Computed values

Mg3As2 [I-42d] | r²SCAN | minimum vertical gap Eg,dir of the model's initial r²SCAN bands 1.78 eV [experiment: Mg3As2 (cubic, Ia-3): band gap = 2.6 eV]
antiperovskite Na3OCl | r²SCAN | minimum vertical gap Eg,dir of the model's initial r²SCAN bands 2.79 eV
Ca2NI [P6_3/mmc, No. 194] | r²SCAN | minimum vertical gap Eg,dir of the model's initial r²SCAN bands 2.85 eV